DFT results

r2SCAN+rVV10 gives triclinic AlBa2Se5Y [#2] an elastic constant (C44) of 23.0 GPa, an elastic constant (C55) of 20.5 GPa, an elastic constant (C66) of 27.8 GPa, an elastic constant (C14) of 1.1 GPa, an elastic constant (C15) of -1.3 GPa and an elastic constant (C16) of -8.1 GPa.
r2SCAN shifted to the HSE06 gap predicts that monoclinic HfNa2S6Y2 [#12] has an onset of direct absorption at 1 per μm of 3.59 eV, a theoretical onset above band gap of 0.65 eV, an onset of direct absorption at 10 per μm of 3.83 eV, a direct absorption at 589 nm of 0.00 per μm and an efficiency of an ideal solar cell 0.5 μm thick by direct absorption of 0.8 %.
r²SCAN gives Nb14MoPt [P4/mmm] a width of hyperbolic range of 0.00 eV and a mean interband ε2 from 800 to 2500 nm of 46.
r²SCAN gives Hf4Co3Ni [R-3m] a mean Bader basin volume (Hf) of 14.2 Å³, a mean Bader basin volume (Co) of 17.7 Å³ and a mean Bader basin volume (Ni) of 17.4 Å³.